First-principles data

beta-silver gallium oxide, +5.4% shear strain between [001] and [010]; mBJ; onset of strong absorption (10 per μm): 4.524 eV; reflectance at 589 nm: 9.210 %; refractive index at 589 nm: 1.866; extinction coefficient at 589 nm: 0.083; refractive index at 193 nm: 1.861; extinction coefficient at 193 nm: 0.401
trigonal Li2AgF3 in P-3m1, at 3 GPa; DFT-LDA; onset of strong absorption (10 per μm): 3.709 eV; reflectance at 589 nm: 9.796 %; refractive index at 589 nm: 1.911; extinction coefficient at 589 nm: 0.000; refractive index at 193 nm: 1.343; extinction coefficient at 193 nm: 0.568
tetragonal Ba2Pb4TiO8 in I4/mmm; GGA-PBEsol; onset of strong absorption (10 per μm): 2.227 eV; reflectance at 589 nm: 27.67 %; refractive index at 589 nm: 3.160; extinction coefficient at 589 nm: 0.412; refractive index at 193 nm: 1.554; extinction coefficient at 193 nm: 1.554
rhombohedral Bi6O8Te in R-3; evGW0@r2SCAN; onset of strong absorption (10 per μm): 3.225 eV; reflectance at 589 nm: 20.17 %; refractive index at 589 nm: 2.630; extinction coefficient at 589 nm: 0.000; refractive index at 193 nm: 1.948; extinction coefficient at 193 nm: 1.530
K2MgCl2I2 in I4/mmm, at 0.5 GPa; r²SCAN; onset of strong absorption (10 per μm): 5.729 eV; reflectance at 589 nm: 8.694 %; refractive index at 589 nm: 1.836; extinction coefficient at 589 nm: 0.000; refractive index at 193 nm: 2.731; extinction coefficient at 193 nm: 0.463
triclinic cadmium pyroarsenate (Cd2As2O7) in P-1; HSE; onset of strong absorption (10 per μm): 5.301 eV; reflectance at 589 nm: 8.073 %; refractive index at 589 nm: 1.794; extinction coefficient at 589 nm: 0.000; refractive index at 193 nm: 2.096; extinction coefficient at 193 nm: 0.397
chalcopyrite silver gallium diselenide, +1.12% shear strain between [001] and [110]; r2SCAN50; onset of strong absorption (10 per μm): 4.485 eV; reflectance at 589 nm: 16.04 %; refractive index at 589 nm: 2.336; extinction coefficient at 589 nm: 0.000; refractive index at 193 nm: 2.862; extinction coefficient at 193 nm: 1.078; vs measured: unstrained AgGaSe2 (chalcopyrite, I-42d): refractive index = 2.8
CaSnN2 in P4/nmm, on the lattice of CaZrN2; r²SCAN; onset of strong absorption (10 per μm): 2.790 eV; reflectance at 589 nm: 21.55 %; refractive index at 589 nm: 2.720; extinction coefficient at 589 nm: 0.172; refractive index at 193 nm: 2.128; extinction coefficient at 193 nm: 1.411
monoclinic MgZnBiSbN4 in Pc, +2% biaxial strain in the (001) plane, other dimensions held; DSH; onset of strong absorption (10 per μm): 2.433 eV; reflectance at 589 nm: 27.53 %; refractive index at 589 nm: 3.208; extinction coefficient at 589 nm: 0.000; refractive index at 193 nm: 2.119; extinction coefficient at 193 nm: 1.523
BaSrO4 in C2/m, at 8 GPa; r²SCAN; onset of strong absorption (10 per μm): 6.808 eV; reflectance at 589 nm: 9.732 %; refractive index at 589 nm: 1.907; extinction coefficient at 589 nm: 0.000; refractive index at 193 nm: 2.319; extinction coefficient at 193 nm: 0.018
orthorhombic Ca2Ga2O5 in Ima2, -2.4% uniaxial strain along [010]; HSEsol; onset of strong absorption (10 per μm): 5.541 eV; reflectance at 589 nm: 8.943 %; refractive index at 589 nm: 1.853; extinction coefficient at 589 nm: 0.000; refractive index at 193 nm: 2.146; extinction coefficient at 193 nm: 0.261
tetragonal LuScCu2O2Se2 in P4mm, -4.5% uniaxial strain along [110]; RS-DDH; onset of strong absorption (10 per μm): 2.768 eV; reflectance at 589 nm: 26.04 %; refractive index at 589 nm: 3.084; extinction coefficient at 589 nm: 0.004; refractive index at 193 nm: 2.908; extinction coefficient at 193 nm: 1.674
TiPtO4 in C2/m; rev-vdW-DF2; onset of strong absorption (10 per μm): 2.183 eV; reflectance at 589 nm: 28.65 %; refractive index at 589 nm: 3.250; extinction coefficient at 589 nm: 0.399; refractive index at 193 nm: 1.777; extinction coefficient at 193 nm: 2.034
CdB2O4 in Cccm; r²SCAN; onset of strong absorption (10 per μm): 5.645 eV; reflectance at 589 nm: 7.985 %; refractive index at 589 nm: 1.788; extinction coefficient at 589 nm: 0.000; refractive index at 193 nm: 2.044; extinction coefficient at 193 nm: 0.274
orthorhombic Ba3SnO4 in Amm2; r²SCAN; onset of strong absorption (10 per μm): 3.053 eV; reflectance at 589 nm: 16.23 %; refractive index at 589 nm: 2.349; extinction coefficient at 589 nm: 0.000; refractive index at 193 nm: 2.087; extinction coefficient at 193 nm: 0.902
orthorhombic Cd2Pb2SeTe3 in Amm2; r²SCAN; onset of strong absorption (10 per μm): 1.976 eV; reflectance at 589 nm: 34.16 %; refractive index at 589 nm: 3.639; extinction coefficient at 589 nm: 0.766; refractive index at 193 nm: 1.143; extinction coefficient at 193 nm: 1.660
cubic HfRuFeGe in F-43m; r2SCAN+rVV10; onset of strong absorption (10 per μm): 1.188 eV; reflectance at 589 nm: 53.52 %; refractive index at 589 nm: 5.393; extinction coefficient at 589 nm: 2.353; refractive index at 193 nm: 1.811; extinction coefficient at 193 nm: 2.946
MgInH5 in Immm; MS0; onset of strong absorption (10 per μm): 3.721 eV; reflectance at 589 nm: 13.47 %; refractive index at 589 nm: 2.159; extinction coefficient at 589 nm: 0.000; refractive index at 193 nm: 2.010; extinction coefficient at 193 nm: 1.426
orthorhombic PbBF5 in Pmn2_1, on the lattice of BaBF5; HSE12; onset of strong absorption (10 per μm): 7.550 eV; reflectance at 589 nm: 4.557 %; refractive index at 589 nm: 1.543; extinction coefficient at 589 nm: 0.000; refractive index at 193 nm: 1.773; extinction coefficient at 193 nm: 0.000
Ca2Si3O8 in C2/m, +1% biaxial strain in the (001) plane; GGA-PBEsol; onset of strong absorption (10 per μm): 6.151 eV; reflectance at 589 nm: 9.151 %; refractive index at 589 nm: 1.867; extinction coefficient at 589 nm: 0.000; refractive index at 193 nm: 2.220; extinction coefficient at 193 nm: 0.185
orthorhombic silicon diselenide (SiSe2) in Ibam, at 2 GPa; HSE06+D3; onset of strong absorption (10 per μm): 3.979 eV; reflectance at 589 nm: 17.40 %; refractive index at 589 nm: 2.431; extinction coefficient at 589 nm: 0.000; refractive index at 193 nm: 2.860; extinction coefficient at 193 nm: 1.330
rhombohedral MgGa2HfO6 in R3; r2SCAN0; onset of strong absorption (10 per μm): 7.143 eV; reflectance at 589 nm: 8.759 %; refractive index at 589 nm: 1.841; extinction coefficient at 589 nm: 0.000; refractive index at 193 nm: 2.141; extinction coefficient at 193 nm: 0.000
LiAgCrO4 in I-4, +2.4% uniaxial strain along [001]; r²SCAN; onset of strong absorption (10 per μm): 1.977 eV; reflectance at 589 nm: 29.45 %; refractive index at 589 nm: 3.136; extinction coefficient at 589 nm: 0.821; refractive index at 193 nm: 1.796; extinction coefficient at 193 nm: 0.958
monoclinic InZnI3 in C2/m; r2SCAN+rVV10; onset of strong absorption (10 per μm): 3.367 eV; reflectance at 589 nm: 18.14 %; refractive index at 589 nm: 2.484; extinction coefficient at 589 nm: 0.000; refractive index at 193 nm: 1.591; extinction coefficient at 193 nm: 1.290
HgBrI in Cmc21, at 2 GPa; SG4; onset of strong absorption (10 per μm): 2.571 eV; reflectance at 589 nm: 23.97 %; refractive index at 589 nm: 2.917; extinction coefficient at 589 nm: 0.066; refractive index at 193 nm: 1.694; extinction coefficient at 193 nm: 1.855
tetragonal manganese molybdate (MnMoO4) in P4/nbm; GGA-PBEsol (remark: not the ground state); onset of strong absorption (10 per μm): 1.171 eV; reflectance at 589 nm: 30.09 %; refractive index at 589 nm: 2.975; extinction coefficient at 589 nm: 1.105; refractive index at 193 nm: 2.062; extinction coefficient at 193 nm: 1.460; vs measured: MnMoO4 (C2/m): refractive index = 2.11 (mean index, strongly birefringent)
SnNb2O6 in C2/c; GGA-PBEsol; onset of strong absorption (10 per μm): 2.230 eV; reflectance at 589 nm: 26.07 %; refractive index at 589 nm: 3.018; extinction coefficient at 589 nm: 0.431; refractive index at 193 nm: 1.665; extinction coefficient at 193 nm: 1.435
orthorhombic carbon disulphide (CS2) in Cmce, -0.8% biaxial strain in the (001) plane; rVV10; onset of strong absorption (10 per μm): 2.887 eV; reflectance at 589 nm: 21.67 %; refractive index at 589 nm: 2.742; extinction coefficient at 589 nm: 0.000; refractive index at 193 nm: 1.758; extinction coefficient at 193 nm: 0.298
chalcopyrite zinc tin phosphide; r²SCAN; onset of strong absorption (10 per μm): 2.182 eV; reflectance at 589 nm: 36.45 %; refractive index at 589 nm: 4.013; extinction coefficient at 589 nm: 0.357; refractive index at 193 nm: 1.439; extinction coefficient at 193 nm: 2.540
monoclinic silver pyrosilicate (Ag6Si2O7) in P2/c, -1.5% uniaxial strain along [010]; GW (G₀W₀@PBEsol); onset of strong absorption (10 per μm): 2.590 eV; reflectance at 589 nm: 17.86 %; refractive index at 589 nm: 2.453; extinction coefficient at 589 nm: 0.147; refractive index at 193 nm: 2.009; extinction coefficient at 193 nm: 0.841
CsKSe in P4/nmm, on the lattice of CsTlSe; GGA-PBEsol; onset of strong absorption (10 per μm): 3.240 eV; reflectance at 589 nm: 15.74 %; refractive index at 589 nm: 2.315; extinction coefficient at 589 nm: 0.000; refractive index at 193 nm: 1.119; extinction coefficient at 193 nm: 1.046
monoclinic sulfuric anhydride (SO3) in P2_1/c, +2.25% shear strain between [001] and [010]; HSE06+D3(BJ); onset of strong absorption (10 per μm): 8.481 eV; reflectance at 589 nm: 5.785 %; refractive index at 589 nm: 1.633; extinction coefficient at 589 nm: 0.000; refractive index at 193 nm: 1.801; extinction coefficient at 193 nm: 0.000